DFT results

1. FeCoSn2 in P4/mmm, No. 123: DFT (PBEsol) crystallographic density Dx 9.815 g cm⁻³, avg. NN distance rNN 2.685 angstrom, avg. distance from Co to its 8 NNs 2.685 angstrom, avg. distance from Fe to its 8 NNs 2.685 angstrom
2. Mn2CoPd3Ni9 in Cm, No. 8: DFT (PBEsol) crystallographic density Dx 9.690 g cm⁻³, avg. NN distance rNN 2.471 angstrom, lattice parameter a 4.431 angstrom, lattice parameter b 7.677 angstrom, lattice parameter c 10.35 angstrom, ∠(a, c) of the conventional cell 98.23 deg